Calculated properties

tetragonal VCr$_2$Pd$_9$ (P4/mmm, tetragonal)
functional: r2SCAN
shear modulus G: 65.2 GPa
elastic modulus (E): 173 GPa
Poisson coefficient: 0.33
mass per unit volume: 10.5 g/cm³
hydrostatic bulk modulus: 170 GPa
universal anisotropy index (5G_V/G$_R$ + K$_V$/K$_R$ − 6): 1.4

monoclinic BaFeF$_5$ (P2$_1$/c, monoclinic)
functional: r²SCAN+U shifted to the HSE06 gap
refractive index n along [010] at λ = 589 nm: 1.54
index of refraction at 589 nm approximately perpendicular to the bc-plane: 1.55
n(589 nm) at 9° from c: 1.57

orthorhombic Ti$_4$Rh$_3$Pd (Pmma, orthorhombic)
functional: r2SCAN
average partial charge on titanium by Bader partitioning: 1.41 e
average partial charge on rhodium by Bader partitioning: -1.46 e
average partial charge on palladium by Bader partitioning: -1.27 e

VCoNiIr (Pmmm)
functional: r2SCAN
Fermi-level DOS projected onto V 3d orbitals (per eV per V atom): 0.66
Fermi-level DOS projected onto Co 3d orbitals (per eV per Co atom): 0.53
Fermi-level DOS projected onto Ni 3d orbitals (per eV per Ni atom): 0.25
Fermi-level DOS projected onto Ir 5d orbitals (per eV per Ir atom): 0.27